{"compound": "olivine FePO4", "space_group": "Pnma", "method": "r2SCAN+U", "electrons per atom (filled shells, Fe 3d)": 5.6, "band centre from the valence band top (filled shells, Fe 3d) [eV]": -6.10, "electrons per atom (filled shells, P 3p)": 1.0, "band centre from the valence band top (filled shells, P 3p) [eV]": -5.38, "electrons per atom (filled shells, O 2p)": 5.1, "band centre from the valence band top (filled shells, O 2p) [eV]": -3.19}
{"compound": "Ga₂IrSc₃", "space_group": "No. 123", "method": "r2SCAN meta-GGA", "electrons per atom (filled shells, Sc 3d)": 1.9, "band centre from the Fermi level (filled shells, Sc 3d) [eV]": -2.41, "electrons per atom (filled shells, Ir 5d)": 8.1, "band centre from the Fermi level (filled shells, Ir 5d) [eV]": -3.17, "electrons per atom (filled shells, Ga 4s)": 1.2, "band centre from the Fermi level (filled shells, Ga 4s) [eV]": -6.77}
{"compound": "Al₁₂Ca", "space_group": "No. 139", "method": "r2SCAN meta-GGA", "electrons per atom (filled shells, Al 3p)": 2.1, "band centre from the Fermi level (filled shells, Al 3p) [eV]": -4.20}
{"compound": "LaAgMgTe3", "space_group": "P21/m", "method": "r2SCAN+rVV10", "electrons per atom (filled shells, Ag 4d)": 9.9, "band centre from the valence band top (filled shells, Ag 4d) [eV]": -4.47, "electrons per atom (filled shells, La 5d)": 1.9, "electrons per atom (filled shells, La 4f)": 0.2, "band centre from the valence band top (filled shells, La 4f) [eV]": -1.44, "electrons per atom (filled shells, Te 5s)": 1.8}
{"compound": "Au₅Si₃Y₂", "space_group": "No. 36", "method": "r2SCAN meta-GGA", "electrons per atom (filled shells, Y 4d)": 2.2, "band centre from the Fermi level (filled shells, Y 4d) [eV]": -3.19, "electrons per atom (filled shells, Au 5d)": 9.6, "band centre from the Fermi level (filled shells, Au 5d) [eV]": -5.39, "electrons per atom (filled shells, Si 3p)": 3.2, "band centre from the Fermi level (filled shells, Si 3p) [eV]": -3.89}
{"compound": "C₁₆H₁₈Cu₃N₂O₁₈P₄", "space_group": "No. 2", "method": "r2SCAN+rVV10", "electrons per atom (filled shells, N 2p)": 3.5, "band centre from the valence band top (filled shells, N 2p) [eV]": -6.96, "electrons per atom (filled shells, H 1s)": 0.6, "band centre from the valence band top (filled shells, H 1s) [eV]": -6.36, "electrons per atom (filled shells, Cu 3d)": 9.2, "band centre from the valence band top (filled shells, Cu 3d) [eV]": -1.89}
{"compound": "Au₂Bi₂In", "space_group": "No. 194", "method": "r2SCAN+rVV10", "electrons per atom (filled shells, Au 5d)": 9.6, "band centre from the Fermi level (filled shells, Au 5d) [eV]": -4.99, "electrons per atom (filled shells, In 5s)": 1.5, "band centre from the Fermi level (filled shells, In 5s) [eV]": -5.12, "electrons per atom (filled shells, In 5p)": 2.0, "band centre from the Fermi level (filled shells, In 5p) [eV]": -3.38}
{"compound": "Ag₂O₄Ru", "space_group": "No. 62", "method": "r2SCAN meta-GGA", "electrons per atom (filled shells, Ag 4d)": 9.8, "band centre from the valence band top (filled shells, Ag 4d) [eV]": -2.35, "electrons per atom (filled shells, Ru 4d)": 5.5, "band centre from the valence band top (filled shells, Ru 4d) [eV]": -5.08, "electrons per atom (filled shells, O 2p)": 4.8, "band centre from the valence band top (filled shells, O 2p) [eV]": -3.96}
{"compound": "CuPd₃Sn₄Y₂", "space_group": "No. 115", "method": "r2SCAN meta-GGA", "electrons per atom (filled shells, Sn 5s)": 1.4, "band centre from the Fermi level (filled shells, Sn 5s) [eV]": -7.93, "electrons per atom (filled shells, Sn 5p)": 2.9, "band centre from the Fermi level (filled shells, Sn 5p) [eV]": -3.16}
{"compound": "Au₄BaBi", "space_group": "No. 216", "method": "r2SCAN meta-GGA", "electrons per atom (filled shells, Ba 5p)": 6.0, "band centre from the Fermi level (filled shells, Ba 5p) [eV]": -13.42, "electrons per atom (filled shells, Au 5d)": 9.8, "band centre from the Fermi level (filled shells, Au 5d) [eV]": -4.20, "electrons per atom (filled shells, Bi 6s)": 1.9, "band centre from the Fermi level (filled shells, Bi 6s) [eV]": -10.75}
{"compound": "GeMnRh₄Zn₂", "space_group": "No. 123", "method": "r2SCAN meta-GGA", "electrons per atom (filled shells, Mn 3d)": 5.5, "band centre from the Fermi level (filled shells, Mn 3d) [eV]": -2.80, "electrons per atom (filled shells, Rh 4d)": 8.6, "band centre from the Fermi level (filled shells, Rh 4d) [eV]": -2.57, "electrons per atom (filled shells, Zn 3d)": 10, "band centre from the Fermi level (filled shells, Zn 3d) [eV]": -7.17}
{"compound": "B₂NiO₆Pt", "space_group": "No. 148", "method": "r2SCAN+U", "electrons per atom (filled shells, O 2p)": 4.9, "band centre from the valence band top (filled shells, O 2p) [eV]": -4.12}